* rhombohedral Sb (R-3m): optB86b-vdW formation enthalpy 0.00 eV/atom; vs observed: Sb (amorphous, IV, explosive): formation enthalpy 2.54 kcal/mol (298 K, relative to crystalline Sb III)
* orthorhombic bismuth sulfide Bi₂S₃ (Pnma, orthorhombic): HSE06+D3 calculated energy gap 1.86 eV; vs observed: band gap 1.25 eV (orthorhombic)